With HSE06 on r2SCAN geometries, we obtain for an O vacancy holding one H (charge 0; as H on metal; the missing O was bonded to 1 In, 1 Ga and 1 Zn; nearest metals Zn at 1.9 Å, In at 2.3 Å, Ga at 3.2 Å, In at 3.7 Å and In at 3.8 Å) in a-InGaZnO4 at a low density of 5.24 g/cm³ (remark: not checked against measurements; a learned potential made the glass; it may ionize in a larger cell; this form is never the stable one in HSE06) an overall ESR hyperfine broadening from In, Ga and H nuclei (standard deviation σ) of 379.9 mT, a root-mean-square width of the entire electron spin resonance spectrum arising from indium, gallium and hydrogen hyperfine interactions (neglecting the nucleus that broadens it most) of 114.4 mT and an unpaired-spin participation ratio relative to the cell size (about 170 atoms) of 0.082.